[HSE06] Ge dangling bond (backed by two Si and one Ge) with added NH2 near the interface of SiO2 on relaxed Si0.5Ge0.5(001), 0.9 Å from interface 1 on the Si₀.₅Ge₀.₅ side (remark: one site in one model; the site was built around H, so may be tight; a lower structure may be missing; not checked against measurements): BE relative to a free NH₂ radical (positive = bound), charge state 0 initial and final = 3.10 eV, energy released on binding a free NH₂ radical, EF at the VBM of Si₀.₅Ge₀.₅ = 3.10 eV, Eb relative to an isolated NH₂ radical (positive if bound), EF at midgap of Si₀.₅Ge₀.₅ = 2.94 eV, binding energy (positive if bound) relative to a free NH₂ radical, Fermi level at the CBM of Si₀.₅Ge₀.₅ = 2.48 eV
[rev-vdW-DF2] SiClF₂* → SiF₂* + Cl* on the Mo/Si-terminated (110) surface of tetragonal MoSi₂ (remark: not checked against measurements): energy of reaction with all species adsorbed separately = 0.03 eV
[PBE0-D3(BJ) on r2SCAN+rVV10 geometries] a-TeO₂, reaction Te-O + H2O → Te-OH + H-O of one molecule with one Te-O bond, for cleavage of one 2.11 Å bond selected for a low transition-state energy, where the attacked Te has 4 O neighbors and the departing O has 2 Te neighbors, with an Te–O–Te angle of 125° (remark: not checked against measurements; a learned potential made the glass): pre-reaction complex (PRC) formation energy from the free gas molecule and the empty glass host = -0.52 eV
[r2SCAN ΔSCF on r2SCAN+rVV10 geometries] Si0.5Ge0.5(100)-(2×1), with one H on each dimer atom, F atom (in F3S; bonded to S; F-S 1.59 Å) of reacted SF4 (split into F3S (on Ge) and F (on Si)), coverage 0.82 per nm² (remark: not checked against measurements; one random arrangement of the alloy; other products may be lower; less sure, as electrons probably drifted into a level that the hole pulls down): F 1s BE shift from the 4-atom average of F bonded to S in gas-phase SF₄ = -2.90 eV, final-state component of the F 1s core-level shift (CLS) vs. F bonded to S in gas-phase SF₄, mean of 4 such atoms = -2.29 eV
[optB88-vdW//rev-vdW-DF2] CH₃NC(CH₃)O* + O* -> CH₃C(O)NCH₂* + OH* on Ni (111) (remark: the same calculation in rev-vdW-DF2 missed its lab check; the program warned about an electronic state): E_act vs. separately adsorbed reactants = 1.43 eV
[r²SCAN] initially bare MgO(100), then modified (O replaced by 2 F: 11.4 per nm²), recoil ejection of MgF4 from the surface, kick along the outward normal to the group MgF4 as a whole with ligands that it shared with its neighbours, which has 1 Mg-F and 7 F-Mg bonds to the surface and whose Mg lies 0.45 Å below the highest atom, 1.41 nm² cell at 0 K (remark: not checked against measurements): unrelaxed removal energy of neutral MgF₄ (all atoms fixed) = 18.55 eV
[r2SCAN+rVV10] bare monoclinic-phase HfO₂ (001) substrate, surface Hf atom (bonded to 6 O, and to F of the adsorbate; 1.1 Å below the adsorbate-free surface's top heavy atom) beside reacted BF3 (split into BF2 (on Hf and O) and F (on Hf)), θ = 0.95 nm⁻² (remark: the surface is metastable, as it has a lower form; other products may be lower): min. Hf-O bond distance = 2.03 Å, largest bonded Hf–O distance = 2.52 Å, Hf–F bond length to the adsorbate = 2.19 Å
[RPBE//rev-vdW-DF2] reaction Co(iPr-dad)2* → Co(iPr-dad)* + iPr-dad* on Co/Si-terminated CoSi(100) precovered with 3.8 I per nm², 1.56 nm² cell, iPr-dad: 1,4-diisopropyl-1,4-diazabutadiene (remark: the barrier may be too high, as the path starts above the reactants' lowest state; the search may have missed a lower arrangement of the layer; a lower path may have been missed; DFT didn't follow the whole path; the reactant is unbound in this method, so this means little): reaction barrier measured from the adsorbed reactant = 2.21 eV
[r2SCAN-D4/SMD//B3LYP-D4] aqueous cleavage of the Si-Ge bond of SiH2-Ge on an edge of a ten-atom cage cut from silicon and capped with H, as on a (100) face, with Si elsewhere (a cluster model of SiGe) by F⁻, 3 additional explicit water molecules, 1 M etchant, associative mechanism (remark: this method missed its lab check): G_rel of the reactant complex (RC) at 25 °C, with the infinitely separated reactants set to zero = 29.8 kJ/mol, G(TS1) − G(separated reactants) for Si–F formation at 25 °C = 51.2 kJ/mol, G(first intermediate, adduct) − G(separated reactants) at 25 °C = 38.1 kJ/mol, relative Gibbs energy ΔG of INT2 (bond cleaved, incoming group bound to the central atom, 25 °C, separated reactants as zero) = 46.8 kJ/mol, Gibbs free energy of TS3 (Si–O bond formation with H transfer) relative to the separated reactants at 25 °C = 77.6 kJ/mol, Gibbs energy ΔG of the post-reactive complex relative to the reactants at infinite separation (25 °C) = 4.5 kJ/mol
[ωB97M-V//ωB97X-D3(BJ)] gas-phase dissociation Pt(CO)3(CNMe)⁻ (in loosely held pieces) → Pt(CO)3 + CNMe⁻ (as loosely held pieces), CNMe: methyl isocyanide (remark: not checked against measurements): 0 K dissociation energy = 1.79 eV
[ωB97M-V/C-PCM//B3LYP-D4] oxidative attack of H₂O₂ on the Al–N bond of the Al(OH)₂(H₂O)–NH₂ cluster model of AlN in water, 1 M etchant, +3 explicit H2O, multi-step oxidation (remark: this method missed its lab check; probably too high, as this functional overestimates saddles with a long O-O bond; includes the metal's uptake of water; the metal may hold too few waters): TS2 free energy at 25 °C referenced to infinitely separated reactants (N-O bond making, Al-N and O-O bond breaking, H transfer) = 138.2 kJ/mol
[r2SCAN+rVV10] MgF2(110), reaction Mg* + PEt3(g) → Mg(PEt3)* at a top Mg atom (originally bonded to 5 F), 1.58 nm² cell (remark: not checked against measurements): ΔE of ligand uptake = -1.69 eV
[r2SCAN ΔSCF on r2SCAN+rVV10 geometries] OH-covered 4H-SiC (0001) face (one OH per topmost silicon atom), C atom (in C8H26N4Zr; bonded to 3 H and N; one of 8 alike) of reacted Zr(NMe2)4 (turned into C8H26N4Zr (with H2 from the slab, on O)), θ = 1.02 nm⁻² (remark: not checked against measurements; an idealized termination; other products may be lower): C 1s XPS binding-energy shift referenced to the 8-atom mean for C bonded to 3 H and N in gaseous Zr[N(CH3)2]4 = -0.55 eV, initial-state part of the C 1s shift (relative to C bonded to 3 H and N in gaseous Zr(NMe2)4, a mean over 8 such atoms) = 0.48 eV, final-state contribution to the C 1s core-level binding-energy shift relative to C bonded to 3 H and N in gas-phase Zr(NMe2)4, averaged over 8 such atoms = -1.03 eV
[HSE06 on r2SCAN geometries] Ge (space group Fd-3m), Ni on Ge's site at the 90° Shockley partial, Burgers vector 1/6⟨112⟩, line along ⟨110⟩, glide plane (111), core structure: glide set, with the single-period reconstruction, one defect per 16.1 Å of line (remark: not checked against measurements; an electronic state is unsure): most stable charge state at the dislocation core with the Fermi level at mid-gap = -1 e, equilibrium charge state q in the bulk for EF = E_VBM + Eg/2 = -1 e, charge transition level ε(0/-1) at the dislocation core, relative to the bulk VBM = 0.18 eV, bulk defect level (0/-1) above Ev = 0.10 eV, bulk defect level (-1/-2) above Ev = 0.40 eV
[r2SCAN+rVV10] alpha-cristobalite SiO₂ (101) surface carrying 4.9 × 10¹⁴ single silanols/cm², band of the torsion of OH bonded to Hf (one mode per cell) at the reacting site before the step Hf-O-H* + ZnEt2 → Hf-O-ZnEt* + C2H6 (earlier: HfCl4 binds at O-H and loses Cl as HCl, then H2O replaces the grafted group's Cl with OH, releasing HCl (three times)), cell covering 1.6 square nanometres (remark: such values missed their lab check in r2SCAN+rVV10; less sure, as it couples to atoms that were held): harm. freq. = 429 cm⁻¹, harmonic vibrational frequency upon H-to-D isotopic substitution = 328 cm⁻¹
[rev-vdW-DF2] bare WC(0001), ending in W, ordered monolayer of the amine C12H27N (R-NH2 → RNH2*, R = dodecyl), 5.47 molecules per nm², 2 per cell: number of gauche defects in the tails = 0 per cell, average number of bonds to the surface = 1 per molecule, mean bond length between adsorbate N and surface W = 2.34 Å